[r²SCAN] Y5Co4Si10 [P4/mbm]: field gradient Vzz (Co) = 2.09 ×10²¹ V/m², field gradient's asymmetry (Co) = 0.09, quadrupole coupling size (Co) = 21.2 MHz, highest NQR line (Co) = 4.54 MHz
[r²SCAN] Na3BiO3 [I-43m]: quadrupole coupling size (Bi) = 459 MHz, highest NQR line (Bi) = 76.5 MHz, field gradient Vzz (O) = 7.94 ×10²¹ V/m², field gradient's asymmetry (O) = 0.03, quadrupole coupling size (O) = 4.91 MHz, highest NQR line (O) = 1.47 MHz
[r²SCAN] Pt2CuZn5 [I4/mmm]: nearest neighbours (Cu–Zn) = 2.61 Å, nearest neighbours (Zn–Zn) = 2.61 Å, nearest neighbours (Pt–Zn) = 2.63 Å
[r²SCAN] NbWMn4 [F-43m]: interband ε2 (3 eV) = 22, interband ε2 (5 eV) = 12
[r²SCAN] ScCdSn [Cmmm]: reflectance (450 nm) = 56 %, reflectance (550 nm) = 60 %, reflectance (633 nm) = 60 %, reflectance (650 nm) = 61 %
[r2SCAN+rVV10] C10H17N3O5S [P21]: energy of formation = -0.39 eV per atom
[r2SCAN+rVV10 shifted to the HSE06 gap] ordered LaBr2.5Cl0.5 [Pm]: onset of direct absorption at 1 per μm = 4.83 eV, calculated onset above band gap = 0.11 eV, onset of direct absorption at 10 per μm = 4.94 eV, direct absorption at 589 nm = 0.00 per μm, efficiency of an ideal solar cell 0.5 μm thick by direct absorption = 0.0 %
[r²SCAN] La4AgSn8 [Pmm2]: field gradient Vzz (Ag) = 0.85 ×10²¹ V/m², field gradient's asymmetry (Ag) = 0.08
[HSE06] KAcTe2 [R-3m]: calculated band gap = 2.51 eV
[r²SCAN] Pt5ZnBi [P4/mmm]: field gradient Vzz (Zn) = -0.58 ×10²¹ V/m², field gradient's asymmetry (Zn) = 0.00, quadrupole coupling size (Zn) = 1.72 MHz, highest NQR line (Zn) = 0.516 MHz, field gradient Vzz (Bi) = -14.9 ×10²¹ V/m², field gradient's asymmetry (Bi) = 0.00
[r²SCAN] Mg3Ag4 [I4/mmm]: permittivity at 633 nm (ε1) = -16, permittivity at 633 nm (ε2) = 5.2
[r²SCAN] Y3CuAl3Sn2 [P-62m]: interband ε2 (0.5 eV) = 24, interband ε2 (0.75 eV) = 17, interband ε2 (1 eV) = 16, interband ε2 (1.25 eV) = 23, interband ε2 (1.5 eV) = 29, interband ε2 (2 eV) = 26
[r²SCAN] PtAu3 [R-3m]: states at the Fermi level = 0.37 per eV per atom
[HSE06] NiPt3O8 [R-3m]: calculated band gap = 1.89 eV
[r²SCAN] Sr3Fe2OsO9 [P-3m1], 189Os Mössbauer spectrum: isomer shift against a source of ¹⁸⁹Ir (Os) = -1.00 mm/s
[HSE06] ordered Ba0.5Ca0.5Sb2 [Pm]: calculated band gap = 0.00 eV